First-principles data

When an O-site vacancy next to a Sr-on-Hf substitution (V_{O}–Sr_{Hf}) in monoclinic HfO2 (charge -1, spin 1/2, on the O site with 3 Hf at a mean 2.08 Å, about C1 symmetry, nucleus: Hf with 6 O at 1.98 to 2.24 Å, 3.56 Å from the atom with the most spin) is calculated with PBEsol on HSE06 geometries (remark: hardly checked against measurements for such a metal; the orbital term is left out, and may be large; the isotropic part lacks core polarization), the ¹⁷⁷Hf isotropic hyperfine parameter a_iso is 138 MHz and the ¹⁷⁷Hf anisotropic hyperfine parameter b (A∥ = a + 2b) is 12.1 MHz.

When LuCu2 in Imma (J ∥ [1-10] on (111), single crystal, Fuchs-Sondheimer-type diffuse surfaces with p = 0) is calculated with r²SCAN + a Boltzmann size-effect model (remark: not checked against measurements; its bulk resistivity comes from a calculation that missed its lab check), the square-wire resistivity at 295 K and 5 nm linewidth is 48.9 μΩ cm, the square-wire resistivity at 295 K and 10 nm linewidth is 33.3 μΩ cm and the square-wire resistivity at 295 K and 20 nm linewidth is 25.6 μΩ cm.

When (CH3)3CNH2* → CH3C(CH2)(CH3)NH2* + H* on Ru(0001) precovered with 0.6 cymene nm⁻² (1.59 nm² cell, cymene: p-cymene) is calculated with harmonic transition-state theory on r²SCAN+rVV10//rev-vdW-DF2 (remark: the same calculation in rev-vdW-DF2 missed its lab check on clean surfaces' barriers; any barrier to entering the layer is left out; may be too fast, as any rise to the separated fragments isn't counted), the log₁₀ of the reaction probability per gas-surface collision at 300 °C, without blocking by the layer is 0.0.

When the step running along the [010] direction on the (100) facet of Ni in Fm-3m (11-fold coordinated Ni atom (neighbors within 2.94 Å) on the stepped (501) surface with 8.7 Å wide terraces and unreconstructed single-layer steps) is calculated with DFT (PBEsol), the displacement Δz from the ideal bulk site along the outward normal of the vicinal surface is 0.04 angstrom, the mean bond strain with respect to the bulk crystal is -0.5 %, the ε_d − E_F (occupied states only) is -2.05 eV and the local magnetic moment is 0.65 Bohr magnetons.

We ran DD-PBE0 on HSE06 geometries on Os on Al's site in wurtzite AlN in P63mc (charge 0, spin 1/2, about Cs symmetry, nucleus: Os with 4 N at 2.00 to 2.14 Å, part of the defect and with the most spin) and found that its net unpaired spin inside the atomic Voronoi polyhedron is 0.645 electrons.

We ran r²SCAN+rVV10 on a surface Si atom (bonded to 2 Si and 4 Ti, and to Ti of the adsorbate; 0.1 Å below the adsorbate-free surface's top heavy atom) beside reacted Ti(NEtMe)4 (split into C9H24N3Ti (on Si and Ti) and C3H8N (on Ti)) on clean C54-TiSi2(001) slab (adsorbed at a surface density of 0.64 × 10¹⁴ per cm²) (remark: the thin slab distorts; the surface is metastable, as it has a lower form; other products may be lower) and found that its shortest Si-Si bond distance is 2.43 angstrom, its longest Si–Si bond length is 2.54 angstrom, its minimum Si–Ti bond length is 2.57 angstrom, its maximum bond distance r_max(Si–Ti) is 2.80 angstrom and its silicon–titanium bond distance to the adsorbate is 2.66 angstrom.

We ran hybrid DFT (HSE06) on C on O's site in hexagonal La2O3 in P-3m1 (charge 0, spin 1, on the O site with 6 La at a mean 2.73 Å, about C2h symmetry, nucleus: O with 4 La at 2.34 to 2.44 Å, 5.08 Å from the atom with the most spin, mean of 2 alike) and found that its ¹⁷O Fermi contact term is -1.30 MHz, its ¹⁷O dipolar hyperfine coupling T (A∥ = a_iso + 2T) is -0.53 MHz, its ¹⁷O NQCC is -0.51 MHz, its η_Q is 0.10, its net unpaired spin inside the atomic Voronoi polyhedron is 0.005 electrons and its N_p↑ − N_p↓ in the atom's PAW sphere is 0.005 electrons.

We ran LAK on r²SCAN geometries on thallium-doped R3m InGaZnO4 with a dopant concentration of 1.4×10²¹ cm⁻³ (11.1% of the zinc sites) (crystalline, separate Ga and Zn layers, periodic dopants (q = 0), undoped r2SCAN cell, w/o SOC) (remark: the same calculation in HSE06 missed its lab check) and found that its Burstein–Moss shift of the undoped host at the same electron concentration in the rigid-band approximation is 1.323 eV, its electron optical mass (pristine host, rigid-band model, same carrier concentration) is 0.466 m0 and its unscreened plasma energy E_p for an equal density of conduction electrons in the frozen band structure of the undoped crystal is 2.01 eV.

We ran r²SCAN+rVV10 on the reaction Ga(C2H5)3(g) → Ga(C2H5)2* + C2H5* (dissociative adsorption; Ga(C2H5)2 goes to the P atom and C2H5 to the In atom) at two bonded surface atoms (bare In and bare P) on clean InP(110) (1.47 nm² cell) and found that its change in the slab's outward dipole per supercell on going from the initial surface to the saddle point is 0.29 e Å and its Δμ_z (outward), adsorbed-product state minus pre-step surface is 0.38 e Å.

We ran rev-vdW-DF2 with HSE06 band edges on a Be-on-Ga substitution (Be_{Ga}) in GaP (chemical potentials referenced to the elemental phases) (remark: not checked against measurements) and found that its ΔH_f (E_F = E_VBM + E_g/2) is -0.14 eV and its preferred defect charge q with the electron chemical potential at mid-gap is -1 e.

We ran HSE06 ΔSCF on r²SCAN geometries on an In atom (with a share of the trapped electrons; neighbours O at 2.12, 2.25, 2.26 and 2.37 Å; nearest metal Ga at 2.51 Å; 3.59 Å from the defect) at interstitial H (charge -1; as a hydroxyl; nearest metals Zn at 2.3 Å, Zn at 2.4 Å, In at 2.6 Å, Ga at 2.6 Å and Ga at 2.7 Å) in amorphous In-Ga-Zn oxide (In:Ga:Zn = 2:3:1) (remark: not checked against measurements; a learned potential made the glass; metals trap two of the electrons, and in HSE06 such forms are almost never as stable as charge +1; includes a lasting rearrangement of the glass; without the cell's charged background, about 0.2 eV higher per unit of positive charge) and found that its E_B(In 3d) − ⟨E_B(In 3d, defect-free film)⟩ is -0.39 eV.

When a Ga atom (bonded to 4 O; 2.32 Å from the defect) at interstitial H (charge +1; as a hydroxyl; nearest metals Ga at 2.3 Å, Ga at 2.6 Å, In at 2.7 Å, Zn at 3.0 Å and Ga at 3.2 Å) in amorphous oxide with a metal composition of In:Ga:Zn = 1:4:1 is calculated with DFT (r2SCAN) (remark: such values missed their lab check; a learned potential made the glass), the gallium-71 quadrupolar coupling C_Q is -10.6 MHz and the asymmetry parameter η of the electric field gradient tensor is 0.22.

We ran LAK ΔSCF on r²SCAN geometries on a Hf atom (bonded to 6 O at 2.10 to 2.29 Å and 1 N at 2.20 Å; bonded to the added N; 2.9 Å into the monoclinic HfO2(010) from the electrode's outer plane) at N on O's site (1.4 Å outside the electrode's outer plane) in a stack of m-HfO2(010) sandwiched by Mo(110) electrodes (remark: atoms' shifts narrowly missed their lab check; one small model of the interface; a final state screened by an electron from the metal, up to 1 eV under the poorly screened one; the oxide's binding energies are probably too high) and found that its offset of the solid's Fermi-referenced Hf 4f binding energy from the vacuum-referenced Hf 4f ionization energy of gaseous HfF4 is -8.67 eV.

When C-doped 2H-MoTe2 (P63/mmc) with 2.08% of Te sites substituted (5.4×10²⁰ cm⁻³) (layered bulk, periodic dopants (q = 0), undoped r2SCAN+rVV10 cell, w/o SOC) is calculated with LAK on r²SCAN+rVV10 geometries (remark: not checked against measurements; one dopant per cell can't show mixed charge states), the number of mobile carriers per dopant in the bands of the host is 0.00.

When the nitrogen atom adsorbed on the Al termination of Al3Ti(110) (nitrogen in the energetically favored site, area density 1.4 nm⁻²) is calculated with rev-vdW-DF2, the max. host atom displacement is 0.29 angstrom and the elastic energy of the host crystal is 0.49 eV.

When the gas-phase reaction Cu(Me-amd) + OH → Cu(CH3NC(CH2)NCH3) + H2O (Me-amd: N,N'-dimethylacetamidinate) is calculated with CCSD(T)//ωB97X-D3(BJ) (remark: the same calculation in ωB97M-V missed its lab check on transition metals' reaction enthalpies), the enthalpy change from reactants to products at 298 K is -91.7 kJ/mol.

We ran r²SCAN+rVV10 on RuO4 adsorbed on Si(110)-(1×1)-H with monolayer H termination of the top Si atoms (not dissociated, surface concentration 0.80E14 cm-2) (remark: at best metastable, as a reacted form is lower in r2SCAN+rVV10; a bond of the surface opens) and found that its shortest O(adsorbate)-Si(surface) bond length is 1.70 angstrom and its maximum adsorption-induced Ru–O bond length change is 0.218 angstrom.

When Ga-Zn-O in the amorphous phase (Ga:Zn at. ratio 5:1) (defects: none) is calculated with r²SCAN ΔSCF (remark: such values missed their lab check; a learned potential made the glass), the change in the mean binding-energy difference O 1s minus Ga 2p relative to crystalline β-Ga2O3, mean over 8 quenched samples is -0.08 eV, the shift of the mean binding-energy separation E_B(O 1s) − E_B(Ga 2p) from its crystalline β-Ga2O3 value, lowest of 8 quenched samples is -0.13 eV, the sample-minus-crystalline β-Ga2O3 shift in the mean O 1s − Ga 2p binding-energy difference, max over 8 quenched samples is 0.01 eV, the 1σ scatter of the shift in mean BE(O 1s) − mean BE(Ga 2p) over 8 quenched structures is 0.04 eV, the sample-minus-crystalline ZnO shift in the mean O 1s − Zn 2p binding-energy difference, averaged over 8 quenched samples is -0.02 eV and the lowest value over 8 quenched samples of the change in the mean O 1s less Zn 2p binding-energy difference relative to crystalline ZnO is -0.20 eV.

We ran transition-state theory on r²SCAN+rVV10 on a single W adatom on Pt(111) with a quarter monolayer of I (remark: not checked against measurements; it has partly or wholly broken a bond of the surface; the program warned about an electronic state; the slab's magnetism may be an artefact; the added element's arrangement is assumed; the prefactor is assumed, and may be tenfold off) and found that its site-to-site jump frequency per path along the easiest direction at 25 °C is 1.6e+07 s⁻¹, its site-to-site jump frequency per path along the easiest direction at 100 °C is 2.7e+08 s⁻¹, its site-to-site jump frequency per path along the easiest direction at 250 °C is 7.2e+09 s⁻¹ and its site-to-site jump frequency per path along the easiest direction at 400 °C is 4.7e+10 s⁻¹.

We ran HISS on a near-interface Si dangling-bond defect in Si2N2O/Si(001) (three Si neighbors) after substitution of P for the undercoordinated atom (Si side of interface 2, d = 1.0 Å) (remark: one site in one model; not checked against measurements) and found that its passivation reaction energy (negative if exothermic) exchanging atoms with black P and Si (Fermi level at mid-gap of Si) is -1.23 eV.

When the band of the twist of SiH2 bonded to C and Si (mixed with the bend of SiH bonded to two Ge and Si; rock of CH3 bonded to Si; one mode per cell) at the reacting site after the step SiH3CH3(g) → SiH2CH3* + H* (at the two atoms of one dimer (bare Si and bare Si)) on clean Si0.25Ge0.75(001)-2×1 slab (cell area 2.5 nm²) is calculated with rev-vdW-DF2 (remark: the product may have lower forms), the harmonic frequency ω is 588 cm⁻¹.

We ran r²SCAN+rVV10 on wz-GaN:Zn,Ti with 16.7% Zn and 16.7% Ti as percentages of all cation sites ((0001) epitaxial film, -2% biaxial strain, alloy modeled by one Ga32Zn8Ti8N48 SQS, polarization reversal of 48 formula units along the lowest path found without constraints) and found that its saddle-point volume per cation site is 22.98 Å^3, its c/a ratio at the transition state is 1.706 and its calculated band gap (at the transition state) is 1.39 eV.

When an ordered monolayer of the alkyne C12H5F17 (R-C≡CH → RCC* + ½ H2, R = 1H,1H,2H,2H-perfluorodecyl) on adsorbate-free Ir(111) surface (packing density 2.62 molecules/nm², 1 per supercell) is calculated with r²SCAN+rVV10 on rev-vdW-DF2 geometries (remark: this kind of calculation missed its lab check; such changes were mostly too negative), the WF shift vs. uncoated substrate is -0.61 eV.

We ran r²SCAN+rVV10 on magnesium and tantalum co-doped tetragonal-phase ZrO2 (P42/nmc), at 6.25% and 12.5% of cation sites, respectively (0 GPa, Zr26Ta4Mg2O64 quasirandom supercell, single configuration) (remark: not checked against measurements) and found that its arithmetic mean of the Voigt and Reuss bulk moduli is 189 GPa and its isotropic aggregate shear modulus, (G_V + G_R)/2 is 67 GPa.